First-principles data

## hexagonal Zr5Sb4 (No. 193)
DFT-r2SCAN results
average volume per atom: 22.3 Å3/atom

## rhombohedral GeBi2Se2Te2 (No. 166)
MS-B86bl results
average volume per atom: 27.9 Å3/atom